Calculated properties

Task: estimate the r²SCAN+rVV10 result for Ra3SrTe4 in Cmmm.
Answer: minimum Sr–Te interatomic distance 3.44 Å and minimum Ra–Te interatomic distance 3.54 Å

Task: estimate the r²SCAN+rVV10 result for CsAgLaCl5 in C2/c.
Answer: minimum Ag–Cl interatomic distance 2.59 Å, minimum La–Cl interatomic distance 2.77 Å and minimum Cs–Cl interatomic distance 3.39 Å